an α-In2Se3-type monolayer of AlInS2Se (S-Al-Se-In-S from the bottom), the polar form is the one with its fourfold metal below, uniform polarization reversal at fixed lattice / DFT (r2SCAN) (remark: not checked against measurements) / ΔEsw from the polar form 204.22 meV per 5-atom cell / switching barrier, reversed → polar form 51.26 meV per 5-atom cell
an extra Rh atom in amorphous Y2Si2O7, mean over cells' lowest sites / PBEsol on r2SCAN geometries (remark: not checked against measurements; a learned potential made the glass) / (+3/+2) thermodynamic transition level above the valence band edge 0.97 eV / (+2/+1) thermodynamic transition level above the valence band edge 1.39 eV / (+1/-1) thermodynamic transition level above the valence band edge 2.48 eV
V at the Ru(0001)/TiN(111) coincidence interface with Ti-terminated TiN, Γ = 1/1.01 atoms/nm², 16:13 interface supercell, twisted by 13.9°, TiN lattice strained 0.3% and 0.3% / DFT (r2SCAN) (remark: not checked against measurements; an idealized interface, with no sites tried inside the TiN) / segregation energy at the most stable site, relative to a substitutional site in bulk Ru (negative = favorable segregation) -0.12 eV
subsurface O (interstitial) at stepped Rh(211), O coverage 9.9 atoms/nm² (7 per cell), most weakly bound atom at its most stable site 2.15–4.3 Å below the surface, the rest staying adsorbed / rev-vdW-DF2 / h_O above the clean-surface top atomic plane -2.91 Å / nearest O–Rh separation 1.92 Å / distance d_O–O to the nearest neighbouring O of the overlayer 4.23 Å / q_Bader(O) -0.81 e
Ag(111)-supported Sn6 cluster, no reaction with the surface / DFT (PBEsol) (remark: the same calculation in r2SCAN+rVV10 missed its lab check) / heaped or upright minus flat-lying energy difference 0.41 eV
F elimination from adsorbed PtF4 to adsorbed PtF3 on Si-terminated PtSi(011) (lattice axes b < a < c) carrying 12.7 Pt/nm², 1.58 nm² of surface per periodic cell / harmonic transition-state theory on rev-vdW-DF2 (remark: this method missed its lab check on clean surfaces' barriers; the surface itself rearranges; the layer rearranges into a lower form than its reference; an adsorbed state may be short-lived; the layer has a lower arrangement that the search missed; counts from the reactant's rearranged layer; the top may be too high, as its layer is in a higher form than the reactant's; the layer is metastable) / log10 of the forward rate constant in s⁻¹ at 200 °C 10.9 / log10 of the forward rate constant in s⁻¹ at 300 °C 11.3 / log10 of the forward rate constant in s⁻¹ at 400 °C 11.5
monoclinic HfO2 in No. 14, Os at the Hf position, charge 0, spin 1, about C1 symmetry, nucleus: O with 1 Os at 2.01 Å and 2 Hf at 2.11 to 2.16 Å, 2.01 Å from the atom with the most spin / r2SCAN on HSE06 geometries (remark: in a test radical the isotropic part was over 25% off the all-electron value) / isotropic ¹⁷O HFCC -5.89 MHz / anisotropic part b of the ¹⁷O hyperfine interaction (A∥ = a_iso + 2b) -6.30 MHz
polar Pca2₁ HfO2 containing Gd on 12.5% of cation sites together with compensating O-site vacancies on 3.12% of O sites, (111) film, +2% biaxial strain, one Hf28Gd4O62 SQS, lowest-barrier unconstrained switching path found, 32 f.u. / DFT-LDA (remark: not checked against measurements) / switching barrier Eb 36.0 meV per formula unit
elementary step Al(C2H5)2(dmap)(ads) → Al(C2H5)2(ads) + dmap(ads) on NiAl(100) with Al termination, dmap: 1-dimethylamino-2-propoxide / rev-vdW-DF2 / transition-state Al–O bond length for the bond being broken 2.75 Å / imaginary frequency of the transition state (magnitude, rigid slab) 112 cm⁻¹ / total net Bader charge of the adsorbed species in the TS geometry -1.65 e / ZPE correction to Ea,fwd -0.03 eV
the reaction CH3C(CH3)NCHCH2* → CH3C(CH3)NCHCH* + H* on Al-terminated Ni2Al3(10-11) / RPBE//rev-vdW-DF2 (remark: not checked against measurements) / ΔrE for separately adsorbed species 0.35 eV
Ga2SSe2 monolayer, α-In2Se3 structure, sulfur-gallium-selenium-gallium-selenium from the bottom, relaxed starting from the polar arrangement, bottom metal 4-fold, top metal 6-fold coordinated / DFT (PBEsol) (remark: not checked against measurements) / unit-cell parameter 3.702 Å / thickness between the outermost atomic planes 6.20 Å / zX,mid − (zM1 + zM2)/2 0.370 Å / vertical 2D polarization (up is positive) -9.06 pC/m / electrostatic potential jump across the slab, top minus bottom vacuum -1.023 V
dissociation of adsorbed HF into adsorbed F and H on Si-terminated TaSi2(10-12) precovered with 19.6 F per nm², 1.53 nm² of surface per periodic cell / rev-vdW-DF2 (remark: the layer has a lower arrangement that the search missed; the surface itself rearranges; counts from the reactant's rearranged layer; the top may be too high, as its layer is in a higher form than the reactant's; may include a further rebuilding of the surface; a lower path, on which other bonds change too, may exist) / transition-state F–H bond length for the bond being broken 1.13 Å / imaginary frequency of the transition state (magnitude, rigid slab) 483 cm⁻¹ / total net Bader charge of the adsorbed species in the TS geometry -0.37 e / ZPE correction to Ea,fwd -0.14 eV